Simulation summary

* K<sub>2</sub>AgAuS<sub>2</sub> (#12): r²SCAN+D4 formation enthalpy -0.9 eV atom⁻¹
* NaPSe3 (P-1), (100) surface, 5.9 Å film: r2SCAN electron affinity χ 4.0 eV